Relaxed structures from a DFT study of Sn on Ga's site next to a vacancy of Ga in GaAs (F-43m)

They can include metastable forms, forms that only their symmetry keeps from distorting, and reference structures, such as a clean host or a free molecule. Many lattices were held, and may come from another functional. Learned potentials proposed many of the starting structures, and made any amorphous part.

A supercell with the defect (108 As, 106 Ga and 1 Sn atoms, net moment 2 μB), relaxed in HSE06:
215
Lattice="0 0 -17.0037 17.0042 0 0 0 -17.0043 0" pbc="T T T"
Ga 14.145 -14.145 -16.983
Ga 2.842 -8.488 -17.001
Ga 8.495 -8.495 -17.001
Ga 0.062 -5.611 -16.987
Ga 8.488 -2.842 -17.001
Ga 5.61 -0.062 -16.987
As 1.567 -4.161 -15.684
As 4.159 -1.567 -15.686
As 7.061 -15.615 -15.593
As 12.747 -15.591 -15.587
As 9.912 -12.76 -15.588
As 4.26 -12.749 -15.586
As 15.591 -12.747 -15.587
As 1.422 -9.914 -15.588
As 7.087 -9.918 -15.585
As 12.76 -9.912 -15.588
As 4.257 -7.08 -15.58
As 9.918 -7.087 -15.585
As 15.615 -7.061 -15.592
As 7.078 -4.257 -15.581
As 12.748 -4.26 -15.586
As 9.914 -1.422 -15.588
As 1.487 -15.547 -15.527
As 15.547 -1.487 -15.527
Ga 14.156 -16.992 -14.151
Ga 5.671 -14.181 -14.174
Ga 11.331 -14.17 -14.168
Ga 16.992 -14.156 -14.152
Ga 2.837 -11.333 -14.173
Ga 8.501 -11.338 -14.17
Ga 14.17 -11.331 -14.168
Ga 0.007 -8.493 -14.171
Ga 5.667 -8.499 -14.172
Ga 11.338 -8.501 -14.17
Ga 8.498 -5.667 -14.172
Ga 14.182 -5.67 -14.174
Ga 2.818 -5.637 -14.199
Ga 0.09 -2.892 -14.197
Ga 5.635 -2.817 -14.201
Ga 11.332 -2.837 -14.173
Ga 2.894 -0.089 -14.196
Ga 8.492 -0.007 -14.172
As 4.258 -15.608 -12.764
As 9.914 -15.591 -12.755
As 7.084 -12.757 -12.754
As 12.753 -12.753 -12.754
As 4.254 -9.92 -12.754
As 9.92 -9.92 -12.754
As 15.591 -9.915 -12.755
As 1.424 -7.079 -12.759
As 7.087 -7.087 -12.752
As 12.757 -7.084 -12.755
As 4.26 -4.26 -12.757
As 9.919 -4.254 -12.754
As 15.608 -4.258 -12.765
As 1.424 -1.423 -12.752
As 7.078 -1.424 -12.76
As 15.59 -15.59 -12.745
As 1.423 -12.75 -12.749
As 12.749 -1.423 -12.749
Ga 2.834 -14.187 -11.343
Ga 8.5 -14.173 -11.336
Ga 14.168 -14.168 -11.332
Ga 0.002 -11.331 -11.334
Ga 5.667 -11.339 -11.337
Ga 11.335 -11.335 -11.336
Ga 2.839 -8.498 -11.34
Ga 8.502 -8.502 -11.336
Ga 14.173 -8.5 -11.336
Ga 0.009 -5.673 -11.336
Ga 5.668 -5.669 -11.337
Ga 11.339 -5.667 -11.337
Ga 2.847 -2.847 -11.341
Ga 8.497 -2.839 -11.341
Ga 14.187 -2.834 -11.343
Ga 0.009 -0.009 -11.334
Ga 5.673 -0.009 -11.336
Ga 11.33 -0.003 -11.334
As 1.42 -15.591 -9.918
As 7.085 -15.589 -9.918
As 12.751 -15.589 -9.92
As 4.252 -12.76 -9.923
As 9.918 -12.754 -9.92
As 15.589 -12.751 -9.92
As 1.421 -9.916 -9.919
As 7.085 -9.921 -9.918
As 12.753 -9.918 -9.92
As 4.254 -7.087 -9.918
As 9.921 -7.085 -9.918
As 15.589 -7.085 -9.918
As 1.421 -4.253 -9.918
As 7.087 -4.254 -9.918
As 12.76 -4.252 -9.923
As 4.253 -1.421 -9.918
As 9.915 -1.422 -9.919
As 15.591 -1.42 -9.917
Ga 0.002 -14.169 -8.504
Ga 5.666 -14.175 -8.5
Ga 11.334 -14.171 -8.503
Ga 2.833 -11.338 -8.501
Ga 8.5 -11.337 -8.501
Ga 14.171 -11.334 -8.503
Ga 0.005 -8.499 -8.501
Ga 5.668 -8.503 -8.499
Ga 11.337 -8.5 -8.501
Ga 2.838 -5.67 -8.501
Ga 8.503 -5.668 -8.499
Ga 14.175 -5.666 -8.499
Ga 0.008 -2.837 -8.499
Ga 5.67 -2.838 -8.501
Ga 11.337 -2.833 -8.501
Ga 2.837 -0.007 -8.499
Ga 8.499 -0.005 -8.501
Ga 14.169 -0.002 -8.504
As 4.251 -15.591 -7.083
As 9.913 -15.587 -7.088
As 15.586 -15.586 -7.092
As 1.42 -12.756 -7.083
As 7.083 -12.754 -7.084
As 12.75 -12.751 -7.088
As 4.251 -9.916 -7.078
As 9.918 -9.918 -7.085
As 15.587 -9.913 -7.088
As 1.419 -7.083 -7.082
As 7.085 -7.085 -7.081
As 12.754 -7.083 -7.084
As 4.252 -4.252 -7.085
As 9.916 -4.251 -7.078
As 15.592 -4.251 -7.082
As 1.42 -1.42 -7.08
As 7.082 -1.419 -7.082
As 12.755 -1.42 -7.083
Ga 17.001 -17.001 -5.672
Ga 2.835 -14.177 -5.663
Ga 8.497 -14.173 -5.666
Ga 14.169 -14.169 -5.676
Ga 0.004 -11.327 -5.676
Ga 5.666 -11.338 -5.663
Ga 11.335 -11.335 -5.667
Ga 2.833 -8.491 -5.656
Ga 8.501 -8.501 -5.665
Ga 14.173 -8.497 -5.666
Ga 0.009 -5.663 -5.66
Ga 5.665 -5.666 -5.662
Ga 11.338 -5.666 -5.663
Ga 2.839 -2.839 -5.657
Ga 8.49 -2.834 -5.656
Ga 14.178 -2.835 -5.663
Ga 5.663 -0.008 -5.661
Ga 11.327 -0.004 -5.676
As 1.421 -15.6 -4.251
As 12.738 -15.581 -4.264
As 9.915 -12.751 -4.252
As 15.581 -12.738 -4.264
As 12.751 -9.915 -4.252
As 15.601 -1.421 -4.25
As 7.082 -15.591 -4.249
As 4.251 -12.759 -4.247
As 1.418 -9.916 -4.248
As 7.083 -9.918 -4.248
As 4.25 -7.066 -4.232
As 9.918 -7.082 -4.248
As 15.591 -7.082 -4.249
As 7.065 -4.25 -4.231
As 12.759 -4.251 -4.247
As 1.415 -4.245 -4.241
As 4.245 -1.414 -4.242
As 9.917 -1.419 -4.248
Ga 0.021 -14.144 -2.874
Ga 14.144 -0.021 -2.873
Ga 5.658 -14.187 -2.827
Ga 11.327 -14.171 -2.834
Ga 2.84 -11.333 -2.834
Ga 8.497 -11.337 -2.831
Ga 14.17 -11.328 -2.834
Ga 0.007 -8.493 -2.83
Ga 5.666 -8.495 -2.83
Ga 11.337 -8.498 -2.831
Ga 8.495 -5.667 -2.829
Ga 14.187 -5.658 -2.827
Ga 2.845 -5.622 -2.791
Ga 0.062 -2.768 -2.8
Ga 5.622 -2.843 -2.791
Ga 11.333 -2.84 -2.834
Ga 2.768 -0.061 -2.801
Ga 8.494 -0.007 -2.83
As 15.52 -15.52 -1.49
As 4.238 -15.621 -1.429
As 9.915 -15.591 -1.417
As 1.42 -12.752 -1.417
As 7.08 -12.76 -1.417
As 12.743 -12.744 -1.421
As 4.252 -9.916 -1.414
As 9.913 -9.913 -1.417
As 15.591 -9.914 -1.417
As 1.421 -7.076 -1.414
As 7.076 -7.077 -1.414
As 12.76 -7.079 -1.417
As 9.916 -4.252 -1.414
As 15.622 -4.238 -1.429
As 7.076 -1.421 -1.414
As 12.752 -1.42 -1.417
As 4.179 -4.179 -1.315
As 1.686 -1.684 -1.304
Sn 0.074 -0.073 -0.093
Ga 2.87 -14.162 -0.023
Ga 8.486 -14.186 -0.001
Ga 0.008 -11.329 -0.002
Ga 5.674 -11.332 -0.001
Ga 11.328 -11.328 0
Ga 14.186 -8.486 -0.001
Ga 11.332 -5.674 -0.001
Ga 5.638 -5.639 -0.015
Ga 14.163 -2.87 -0.023
Ga 11.329 -0.007 -0.002
